Computed values

We ran r2SCAN on neutral hydrogen at an interstitial site (H_i) in MgCd3Zn2O6 (Cm, No. 8) (supercell of 24 atoms) and found that its largest host-atom relaxation distance is 0.455 Å.
When a neutral cadmium interstitial (Cd_i) in CdPd3O4 (Pm-3n, No. 223) (supercell of 32 atoms) is calculated with r2SCAN, the largest host-atom relaxation distance is 1.959 Å.
We ran r2SCAN on a neutral barium interstitial (Ba_i) in ordered Ba0.5Sr0.5AgP (P-3m1, No. 164) (supercell of 24 atoms) and found that its largest host-atom relaxation distance is 0.994 Å.
When a neutral O vacancy (site 1 of 4) in Pb2HfTiO6 (Cm) (30-atom cell) is calculated with r2SCAN, the largest host-atom relaxation distance is 0.458 Å.
When neutral hydrogen at an interstitial site (H_i) in CaPt3B (P-6m2, No. 187) (supercell of 30 atoms) is calculated with r2SCAN, the largest host-atom relaxation distance is 0.075 Å.
We ran r2SCAN on a neutral vacant aluminum site (VAl) in TiTa5Al2C4 (P-3m1, No. 164) (supercell of 48 atoms) and found that its largest host-atom relaxation distance is 0.087 Å.
When neutral hydrogen at an interstitial site (H_i) in SrPd4Bi2 (I4/mcm, No. 140) (supercell of 28 atoms) is calculated with r2SCAN, the largest host-atom relaxation distance is 0.207 Å.
We ran r2SCAN on a neutral Se vacancy (site 1 of 4) in NaCr5Se8 (C2/m) (28-atom cell) (remark: doubtful: the cells may differ in a second way, such as a distortion that only some of them made, so their differences needn't come from the stated change) and found that its largest host-atom relaxation distance is 1.015 Å.
We ran r2SCAN on neutral oxygen at an interstitial site (O_i) in Pt5Ag7 (Pm, No. 6) (supercell of 36 atoms) and found that its largest host-atom relaxation distance is 0.242 Å.
We ran r2SCAN on neutral carbon at an interstitial site (C_i) in BaSr2Mg (C2/m, No. 12) (supercell of 32 atoms) and found that its largest host-atom relaxation distance is 0.396 Å.
We ran r2SCAN on a neutral chlorine interstitial (Cl_i) in Na2ScAgCl6 (R3, No. 146) (supercell of 30 atoms) and found that its largest host-atom relaxation distance is 1.638 Å.
When a neutral zinc interstitial (Zn_i) in ordered Mg0.25Zn0.75S0.5Se0.5 (P3m1, No. 156) (supercell of 64 atoms) is calculated with r2SCAN, the largest host-atom relaxation distance is 0.274 Å.
When a neutral copper interstitial (Cu_i) in Sc4ZrCu (P4/mmm, No. 123) (supercell of 24 atoms) is calculated with r2SCAN, the largest host-atom relaxation distance is 0.749 Å.
We ran r2SCAN on neutral hydrogen at an interstitial site (H_i) in Rb2TeO4 (I4/mmm, No. 139) (supercell of 35 atoms) and found that its largest host-atom relaxation distance is 0.189 Å.
When a neutral vacant strontium site (VSr) (6-fold site) in Sr8In2P (P-1, No. 2) (supercell of 33 atoms) is calculated with r2SCAN, the largest host-atom relaxation distance is 1.252 Å.
When neutral hydrogen at an interstitial site (H_i) in Fr2CdSe2 (Ibam, No. 72) (supercell of 30 atoms) is calculated with r2SCAN, the largest host-atom relaxation distance is 0.020 Å.
We ran r2SCAN on a neutral O interstitial in SrBi2HfO6 (R3) (30-atom cell) and found that its largest host-atom relaxation distance is 1.105 Å.
We ran r2SCAN on a neutral vacant silicon site (VSi) (next to 1 C) in Si6CGe5 (C222, No. 21) (supercell of 24 atoms) and found that its largest host-atom relaxation distance is 0.483 Å.
When a neutral tin interstitial (Sn_i) in Ba2TiSnO6 (Fm-3m, No. 225) (supercell of 30 atoms) is calculated with PBEsol, the largest host-atom relaxation distance is 1.199 Å.
We ran r2SCAN on a neutral germanium antisite on the titanium site (GeTi) (14-fold site) in Ti6IrGe2 (P-62m, No. 189) (supercell of 27 atoms) and found that its largest host-atom relaxation distance is 0.111 Å.
When neutral hydrogen at an interstitial site (H_i) in BaPtBi (P-6m2, No. 187) (supercell of 24 atoms) is calculated with r2SCAN, the largest host-atom relaxation distance is 0.600 Å.
When neutral lithium at an interstitial site (Li_i) in ordered Hf0.5Zr0.5S1.25Se0.75 (P3m1, No. 156) (supercell of 36 atoms) is calculated with r2SCAN+D3(BJ), the largest host-atom relaxation distance is 0.134 Å.
When a neutral W interstitial in NbW3S6Se2 (P-6m2) (36-atom cell) is calculated with r2SCAN+rVV10, the largest host-atom relaxation distance is 1.401 Å.
We ran r2SCAN on a neutral germanium interstitial (Ge_i) in BaRh6Ge4 (P-6m2, No. 187) (supercell of 33 atoms) and found that its largest host-atom relaxation distance is 0.474 Å.